Simulation summary

SrAu2ZnSn (100) (I-4m2, No. 119), 4.4 Å thick | HISS | vacuum work function 3.68 eV
La5Cu4Zn (101) (P4/mmm, No. 123), 10.6 Å thick | DFT (PBEsol) | vacuum work function 3.14 eV
Mg4Sc5Ni (110) (P4/mmm, No. 123), 9.0 Å thick | r2SCAN+rVV10 | vacuum work function 3.50 eV
VIr3In2 (110) (P4/mmm, No. 123), 6.2 Å thick | r2SCAN meta-GGA | vacuum work function 4.63 eV
TiRhCu2 (I4/mmm), (100) surface, 5.3 Å film | r2SCAN meta-GGA | vacuum work function 4.49 eV
VW2GeSi5 (I4mm), (110) surface, 4.5 Å film | DFT-LDA | vacuum work function 4.59 eV
SrPdCuGe2 (100) (I-4m2, No. 119), 8.6 Å thick | r2SCAN meta-GGA | vacuum work function 3.91 eV
MnCoGe (P-62m), (10-10) surface, 15.8 Å film | HSE06 hybrid DFT | vacuum work function 4.39 eV
NbRuP (001) (Pnma, No. 62), 10.7 Å thick | HSEsol | vacuum work function 3.98 eV
NiGeP3 (010) (Cc, No. 9), 5.3 Å thick | DFT (PBEsol) | vacuum work function 4.61 eV
Ni3C (11-20) (P6322, No. 182), 4.5 Å thick | HSE06 hybrid DFT | vacuum work function 4.71 eV
Pd3Se2 (0001) (R32, No. 155), 13.0 Å thick | MS1 | vacuum work function 5.18 eV
Zr2Ge (10-10) (P-62m, No. 189), 6.4 Å thick | SOGGA | vacuum work function 3.72 eV
SiBiTe3, tin dopant on a bismuth site in a sheet, 25% Sn substitution | v2-sregTM | vacuum work function 4.95 eV
Pt4Au5 (110) (I4/mmm, No. 139), 12.1 Å thick | HSE06 hybrid DFT | vacuum work function 5.62 eV
La6GeSe5 (010) (C2/m, No. 12), 19.3 Å thick | SOGGA | vacuum work function 2.49 eV
CoAl6Ge2 (P-62m), (10-10) surface, 23.0 Å film | HSE06 hybrid DFT | vacuum work function 3.91 eV
CrB-type YGe (Cmcm), (100) surface, 6.4 Å film | optPBE-vdW | vacuum work function 3.97 eV
Y2Al3Si2 (001) (C2/m, No. 12), 6.4 Å thick | DFT-LDA | vacuum work function 3.40 eV
CaLa2Te3, (10-10) film, ~12 Å slab cut parallel to {211} of the cubic parent structure, with Lu occupying the outermost La sites | MS1 | vacuum work function 3.64 eV
CaCuIn (10-10) (P-62m, No. 189), 12.7 Å thick | r2SCAN meta-GGA | vacuum work function 2.83 eV
Ti4CuBi2 (I4/mcm), (101) surface, 8.7 Å film | DFT-LDA | vacuum work function 4.03 eV
Hf4ZnGa (101) (P4/mcc, No. 124), 8.1 Å thick | HSE06 hybrid DFT | vacuum work function 3.70 eV
AuAl (Pnma), (010) surface, 8.8 Å film | r2SCAN meta-GGA | vacuum work function 4.27 eV
V3Mn (110) (Fm-3m, No. 225), 8.2 Å thick | DFT (PBEsol) | vacuum work function 4.77 eV
RhCu4Al5 (110) (P4/m, No. 83), 18.6 Å thick | r2SCAN meta-GGA | vacuum work function 4.24 eV
PdCu3 (100) (I4/mmm, No. 139), 9.2 Å thick | DFT-LDA | vacuum work function 5.10 eV
Ti2N (P-31m), (10-11) surface, 12.9 Å film | r2SCAN meta-GGA | vacuum work function 2.95 eV
V3Cr (010) (Immm, No. 71), 8.3 Å thick | DFT-LDA | vacuum work function 4.93 eV
Mg6Bi2N (111) (Fm-3m, No. 225), 20.8 Å thick | r2SCAN meta-GGA | vacuum work function 3.46 eV
RhPd3As8 (0001) (R-3, No. 148), 10.4 Å thick | DFT-LDA (remark: doubtful: the cells may differ in a second way, such as a distortion that only some of them made, so their differences needn't come from the stated change) | vacuum work function 5.00 eV
NiCuAl2 (Fm-3m), (110) surface, 8.2 Å film | vdW-DF2 | vacuum work function 4.84 eV